Calculations on the perovskite phase of GdScO3 (epitaxial (001) film, +2% in-plane biaxial strain, P21/m symmetry, axes a_pc ≤ b_pc) with LDA (remark: not checked against measurements) yield a lattice parameter a of 3.982 angstrom, a b-axis length of 3.982 angstrom, a cell parameter along the c axis of 3.849 angstrom, a unit-cell volume per formula unit (V/Z) of 60.94 Å^3, a mean octahedron–anion–octahedron bond angle of 141.0 degrees and a maximum deviation of the cell angles from 90° of 3.1 degrees.
With DD-r²SCAN, we obtain for platinum on the gallium site in gallium mononitride (GaN) (M_tot = 2 μ_B at q = +1, M_tot = 3 μ_B at q = 0) (remark: such barriers missed their lab check, and real ones can be far lower) an electron capture barrier E_b (classical, CCD, initial charge state q = +1) of 1.37 eV, a non-radiative electron-capture barrier by Marcus theory, starting from charge state +1 of 1.72 eV and a Marcus-theory energy barrier to hole capture, initial charge 0 of 0.15 eV.
Calculations on a Zn atom (neighbours O at 1.88, 1.96, 1.99 and 2.03 Å; nearest metal Zn at 2.73 Å) in amorphous InGaZnO4 of low density (4.75 g/cm³) (defect-free, quenched sample 6) with r²SCAN (remark: not checked against measurements; a learned potential made the glass) yield an initial-state zinc 1s core-electron binding energy minus its mean value in the film without defects of -0.35 eV.
With r²SCAN ΔSCF on r²SCAN+rVV10 geometries, we obtain for an F atom (bonded to Ti of the surface; one of 3 alike) of reacted hexafluorobutadiene (split into C4F3 (on Si and Ti) and 3 × F (on Ti)) on bare C54-TiSi2(001) (coverage 0.64 per nm²) (remark: its lab check passed, but had no case like this; the thin slab distorts; the surface is metastable, as it has a lower form; other products may be lower) a BE(F 1s) relative to the Fermi edge with single-line experimental calibration of 683.54 eV.
Calculations on the hydrogen interstitial in monoclinic gallium sesquioxide with r²SCAN yield a net atomic charge of H from Bader analysis, defect charge state +1 of 0.63 e.
Calculations on the aqueous-phase hydrolysis of the Sc-N linkage by water in the Sc(OH)2(H2O)-NHSc(OH)2(H2O) cluster representing ScN (hydrolysis pathway, in pure water, 3 extra water molecules treated explicitly) with LC-ωPBE-D3(BJ)/SMD//B3LYP-D4 (remark: this method missed its lab check; the change with temperature is unreliable; the metal has fewer neighbors than in many solids, so may react far more easily than its film; the metal may hold too few waters; ωB97M-V's barriers on metals are below measured ones; forms with a further bridge, which can be much lower, were left out) yield a log₁₀(k_TST/s⁻¹) per bond (pure H₂O, 80 °C) of 4.8 and a log₁₀(k_TST/s⁻¹) per bond (pure H₂O, 160 °C) of 5.9.
With r²SCAN+rVV10, we obtain for monoclinic (P21/c) HfO2 with Sr on 6.25% of the cation sites and compensating vacancies on 3.12% of the O sites (clamped to the polar phase's (001) plane at +2% biaxial strain, in its own lowest orientation, one quasi-random Hf30Sr2O62 cell) (remark: not checked against measurements) a min(a_pc, b_pc, c_pc) of 5.122 angstrom, an intermediate pseudo-cubic cell parameter of 5.153 angstrom and a longest pseudocubic lattice parameter of 5.363 angstrom.
Calculations on a C atom (in C9H17N2Zr; bonded to H, 2 C and Zr; one of 5 alike) of the adsorbed product of the step O-H* + ZrCp(NMe2)3 → O-Zr(C5H5)(NMe2)2* + HNMe2 on hydroxylated hexagonal La2O3(0001), with 10.0 OH per nm² (coverage 0.83 per nm²) with r²SCAN on r²SCAN+rVV10 geometries (remark: one of several forms of this termination; the surface is metastable, as it has a lower form; the product may have lower forms) yield a ground-state QTAIM charge of C of -0.19 e and a range (max − min) of C 1s shifts over like atoms in the initial-state approximation of 0.14 eV.
With PBE0-D3(BJ), we obtain for gaseous Sb(SH)3 a dipole moment of 1.59 D, a HOMO energy, E_HOMO of -7.17 eV, a calculated E_LUMO − E_HOMO of 5.52 eV, a vibrational zero-point energy of 72.7 kJ mol⁻¹, a standard molar entropy at 298 K of 389 J/(mol K) and a harmonic wavenumber of the most intense infrared absorption of 334 cm^-1.
With GGA-PBEsol, we obtain for interstitial C at the coincidence interface of C54 TiSi2(001) with Ru(0001) (one solute atom every 0.79 nm², ruthenium strained 2% and 1.4% to fit a 1:3 ratio of surface cells at 29.9° rotation, in the setting with a shortest and c longest) (remark: not checked against measurements; an idealized interface, with no sites tried inside the Ru) a most negative segregation energy from an interstitial site in bulk TiSi2 (negative if segregation is favoured) of -0.67 eV.
Calculations on TiN (Fm-3m) (in hydrostatic tension) with r²SCAN (remark: run without spin, though a magnetic state lies lower at the highest stress; past the first instability in r2SCAN) yield a Ti-N bond length (most elongated bond) at an average linear strain of 18% of 2.497 angstrom, a Ti-N bond length (most elongated bond) at an average linear strain of 20% of 2.539 angstrom and a Ti-N bond length (most elongated bond) at an average linear strain of 22% of 2.581 angstrom.
Calculations on the etch step (*Ge)2(*GeF)SiF + HF(g) → (*Ge)(*GeF)SiF2 + *GeH (HF breaking the Si-Ge back bond; Ge in place of three of the site's Si neighbours) on Si(100)-(2×1):F with one F per dimer atom (periodic slab with a lateral area of 1.18 nm²) with transition-state theory on rev-vdW-DF2//r²SCAN+rVV10 (remark: r2SCAN+rVV10 missed its lab check on barriers) yield a log10 of the reaction rate per free site in s⁻¹ from the gas phase at 1 Torr and 25 °C of -13.9, a log10 of the reaction rate per free site in s⁻¹ from the gas phase at 1 Torr and 250 °C of -6.7, a log10 of the reaction rate per free site in s⁻¹ from the gas phase at 1 Torr and 600 °C of -2.8, a log10 of the rate constant in s⁻¹ for passage from the adsorbed state through the TS at 25 °C of -9.8, a log10 of the rate constant in s⁻¹ for passage from the adsorbed state through the TS at 250 °C of -0.6 and a log10 of the rate constant in s⁻¹ for passage from the adsorbed state through the TS at 600 °C of 4.3.
Calculations on w-Zn0.67Mg0.33O with 2.08% Sn and 2.08% compensating vacancies on the cation sublattice (unstressed single-domain crystal, disorder represented by a single Zn30Mg16SnO48 quasirandom cell) with HSE (remark: not checked against measurements; linear only in small strains; functionals disagree widely) yield an e33 piezoelectric coefficient of 1.69 C/m².
With LDA, we obtain for Mg-substituted ZnO in the layered hexagonal phase, kept flat, with Mg at 50% cation-site occupancy (Zn24Mg24O48 SQS supercell, one configuration, coherent with wurtzite (0001) at +1% biaxial strain) (remark: not checked against measurements) a lattice parameter a of 3.247 angstrom and a unit-cell edge c of 4.496 angstrom.
With r²SCAN, we obtain for the V_O+H complex in a-InZnO with In:Zn = 5:1 (remark: a learned potential made the glass; not checked against measurements; leaves out levels buried in the valence band; some of its traps are shallow in r2SCAN, and may ionise in a larger cell) a site-to-site standard deviation of the filled Kohn-Sham defect level, q = -1 of 0.24 eV.
With transition-state theory on ωB97M(2)//PBE0-D3(BJ), we obtain for the gas-phase reaction Hf(nPr)Cl3 → HfHCl3 + propene (remark: not checked against measurements; the saddle lies below the separated products) a log10 of the high-pressure-limit rate constant in s⁻¹ at 200 °C of -0.3, a log10 of the high-pressure-limit rate constant in s⁻¹ at 300 °C of 2.1 and a log10 of the high-pressure-limit rate constant in s⁻¹ at 400 °C of 3.8.
With scalar-relativistic PBE0, we obtain for an isolated pair of neutral N and Cs atoms (lowest electronic state found, relative to the separate atoms) (remark: not checked against measurements) a pair interaction energy at an interatomic distance of 1.1 Å of 41.81 eV, a pair interaction energy at an interatomic distance of 1.2 Å of 24.91 eV, a pair interaction energy at an interatomic distance of 1.3 Å of 14.58 eV, a pair interaction energy at an interatomic distance of 1.4 Å of 8.359 eV, a pair interaction energy at an interatomic distance of 1.5 Å of 4.663 eV and a pair interaction energy at an interatomic distance of 1.6 Å of 2.510 eV.
Calculations on the reaction Ru(EtCp)2 → C14H17Ru* + H* (by C-H scission; Ru(EtCp)2 = bis(ethylcyclopentadienyl)ruthenium) at a full inhibitor layer of aniline (bound by aniline + OH* → C6H6N* + H2O; 4.2 per nm²) on OH-covered Cu2O(100) (5.6 bridging OH per nm²), a model for native Cu oxide (1.43 nm² surface unit cell, gas-phase pressure of 10 Pa) with transition-state theory on rev-vdW-DF2//r²SCAN+rVV10 (remark: not checked against measurements; a surface atom is drawn up, over an unknown barrier; from a constrained structure, not a true saddle; the final products' energy is unknown; with estimated vibrations) yield a log10(r_net / s⁻¹) per site at 150 °C, competing reactions neglected of -33.8, a log10(r_net / s⁻¹) per site at 250 °C, competing reactions neglected of -27.5 and a log10(r_net / s⁻¹) per site at 350 °C, competing reactions neglected of -23.1.
With r²SCAN ΔSCF on r²SCAN+rVV10 geometries, we obtain for a C atom (in C2H5; bonded to 2 H and C, and to Rh of the surface) of the adsorbed product of the step ZnEt2 → ZnEt* + Et* on bare Rh(111) (coverage 1.01 per nm²) (remark: not checked against measurements; the product may have lower forms) a C 1s XPS chemical shift from C bound to 3 H and one C in gas-phase Zn(C2H5)2, with the work function of the surface before adsorption added of -2.30 eV, an initial-state part of the C 1s shift (relative to C bonded to 3 H and C in gaseous ZnEt2, after adding the adsorbate-free surface's work function) of 1.24 eV and a final-state (screening) part of the C 1s shift (relative to C bonded to 3 H and C in gaseous ZnEt2, after adding the adsorbate-free surface's work function) of -3.54 eV.
Calculations on the gas-phase dissociation CH2SiMe3⁻ → CH3Si(CH)(CH3)2⁻ + H (parent molecule: trimethylsilylmethyl radical) with ωB97M-V//ωB97X-D3(BJ) (remark: not checked against measurements) yield a ΔE_diss(0 K) of 4.34 eV.
With r²SCAN+rVV10, we obtain for a free-standing (010) film of 6 cation layers cut from polar orthorhombic (Pca21) HfO2 (polar axis c, at +1.5% biaxial strain, bare) (remark: not checked against measurements; it may have no barrier to the lower form; only metastable; the k-mesh can miss a band edge) an ionisation energy (mean of both faces) of 7.44 eV, a mean electron affinity of the two faces of 3.21 eV and a calculated bandgap (counting any surface states) of 4.2 eV.
With r²SCAN on HSE06 geometries, we obtain for an aluminum monovacancy in theta-aluminum(III) oxide (charge +1, spin 1, on the Al site with 4 O at a mean 1.77 Å, about C1 symmetry, nucleus: O with 4 Al at 1.81 to 2.03 Å, 2.65 Å from the atom with the most spin) (remark: the state is in doubt; in a test radical the isotropic part was over 25% off the all-electron value) a ¹⁷O hyperfine coupling (A_xx + A_yy + A_zz)/3 of -3.95 MHz and a ¹⁷O anisotropic HFCC A_aniso (A∥ = A_iso + 2A_aniso) of -3.04 MHz.
Calculations on tetragonal P42/nmc Hf0.5Zr0.5O2 with Sn substituting 6.25% of the cations (Hf15Zr15Sn2O64 SQS supercell, one configuration, matched to the polar phase's (001) plane at -2% biaxial strain, own lowest-energy orientation) with r²SCAN (remark: not checked against measurements; the tetragonal cell is distorted, and is tetragonal only on average) yield a min(a_pc, b_pc, c_pc) of 4.946 angstrom, an intermediate pseudo-cubic cell parameter of 5.170 angstrom and a longest pseudocubic lattice parameter of 5.286 angstrom.
With binary-encounter-Bethe (BEB) theory on Hartree-Fock orbitals with an ωB97M-V threshold, we obtain for gaseous AsO2(OH) (name: hydroxodioxoarsenic) (remark: not checked against measurements) a total electron-impact ionization cross section at 15 eV of 0.245 Å², a total electron-impact ionization cross section at 20 eV of 1.39 Å², a total electron-impact ionization cross section at 30 eV of 3.59 Å², a total electron-impact ionization cross section at 50 eV of 5.80 Å², a total electron-impact ionization cross section at 70 eV of 6.61 Å² and a total electron-impact ionization cross section at 100 eV of 6.84 Å².
With ωB97M-V/SMD//B3LYP-D4, we obtain for the cleavage of the Si–N bond in the silicon nitride model cluster Si(NHSiH3)2(OH)-NHSiH3 by aqueous OH⁻ in the presence of N(CH3)4⁺ (associative route in 1 M pre-associated etchant with 3 extra explicit solvent waters) (remark: this method missed its lab check) a reactant complex (RC) electronic energy relative to infinitely separated reactants of -81.7 kJ mol⁻¹, an electronic energy of the first transition state (Si-O bond formation) relative to the separated reactants of -34.2 kJ mol⁻¹, an electronic energy of the first intermediate (adduct) relative to the separated reactants of -70.8 kJ mol⁻¹, an electronic energy of TS2 (H transfer) relative to the separated reactants of -37.8 kJ mol⁻¹, an electronic energy of the second intermediate (adduct) relative to the isolated reactants of -47.7 kJ mol⁻¹ and a third-step (Si–N bond scission) transition-state electronic energy relative to the reactants at infinite separation of -38.4 kJ mol⁻¹.
Calculations on H2O* → OH* + H* on EtCp-precovered Ru(0001) (1.9 EtCp/nm²) (simulation cell of 1.59 nm² in the surface plane) with rev-vdW-DF2 (remark: this method missed its lab check on clean surfaces' barriers) yield an E_a from the adsorbed reactant of 0.59 eV and a reverse barrier referenced to the products adsorbed separately of 1.14 eV.
Calculations on the stepwise complex formation [BiF4(H2O)]⁻ + F⁻ ⇌ [BiF5]²⁻ + H2O in water with LC-ωPBE-D3(BJ)/SMD//B3LYP-D4 with no outer waters (remark: the same calculation in ωB97M-V/SMD missed its lab check; the method's mean absolute error on like measurements is 8.8 log units) yield a log stability constant (log₁₀ K) at 25 °C of 8.0.
Calculations on gaseous Te(OH)(OiPr)⁺ (doublet, cation of: hydroxo(isopropoxo)tellurium) with ωB97X-D3(BJ) yield a Te partial atomic charge (Hirshfeld) of 0.85 e, an OH group charge (Hirshfeld) of 0.00 e, an isopropoxide ligand charge (Hirshfeld) of 0.15 e, a Hirshfeld spin population ρ_spin(Te) of 0.72, a sum of Hirshfeld spin populations on O and H of the hydroxo ligand of 0.11 and a Hirshfeld ρ_spin(OiPr) of 0.17.
With r²SCAN+rVV10, we obtain for one Ti atom on free-standing monolayer 1T-HfS2 with one S vacancy in the upper face (remark: this method missed its lab check; a site away from the opening is lower) a binding strength at the deepest site, measured from the isolated atom (positive if bound) of 4.46 eV, an energy change on moving one Ti atom from the bulk to its most stable site of 0.42 eV and a most favorable site energy, adatom on the perfect sheet as reference of -0.36 eV.
With r²SCAN+rVV10, we obtain for the removal of one surface atom as SiBr4(g) on α-quartz SiO2(0001) slab with 7.0 HBr adsorbed per nm² of its initially bare, Si–O–Si-bridged face (lateral cell area of 1.44 nm²) (remark: not checked against measurements; a rebuilt layer, which a real surface needn't reach; an upper bound) a minimum removal energy over the sites sampled, any ligands coming from the surface of 1.63 eV.
Calculations on a free-standing Hf0.5Zr0.5O2 slab (parent phase: monoclinic P21/c, orientation: (110), cation layers: 8) (ordering: alternating Hf/Zr planes, surface substitution: O → NH, 3 per face per cell, cell area: 38 Å²) with r²SCAN+rVV10 (remark: not checked against measurements) yield a cation interlayer relaxation Δd_1,2 vs. bulk (counted from the surface inward, top and bottom averaged) of -10.1 %, a cation interlayer relaxation Δd_2,3 vs. bulk (counted from the surface inward, top and bottom averaged) of 2.0 %, a cation interlayer relaxation Δd_3,4 vs. bulk (counted from the surface inward, top and bottom averaged) of -2.4 % and a cation interlayer relaxation Δd_4,5 vs. bulk (counted from the surface inward, top and bottom averaged) of 1.5 %.
Calculations on Si–Si bond scission in Si(SiH3)(OH)2-SiH3 (Si cluster model) by aqueous HF in the presence of HCl (associative route in 1 M pre-associated etchant with 3 extra explicit solvent waters) with LC-ωPBE-D3(BJ)/SMD//B3LYP-D4 (remark: this method missed its lab check; the change with temperature is unreliable) yield a log10 of the pseudo-first-order Eyring rate constant per bond in s⁻¹ at 80 °C and 1 mol/L preassociated etchant of -4.7.